DFT results

## Cd2SnSe4 (I-4, no. 82), vanadium on the tin site, 1 out of 5
hybrid DFT (HSE06) results
theoretical energy separation between the highest filled and lowest empty states: 1.671 eV
cell spin magnetic moment: 1 Bohr magnetons
maximum spin magnetic moment on a single atom: 1.144 Bohr magnetons

## Ti2TaVO8 (Imm2, no. 44)
TASK results
magnetic moment: 0.17 Bohr magnetons per atom

## Ti3MoC3(001) surface (Cmcm, no. 63), thickness t = 10.7 Å
r2SCAN+SOC results
remark: doubtful: it includes the strain energy of another functional's geometry
surface energy σ: 1.83 J m-2

## Y3In3ZrTe8 (R-3m), neutral In-on-Y antisite, 30-atom cell, from the pure elements
DFT (PBEsol) results
energy of formation: 3.20 eV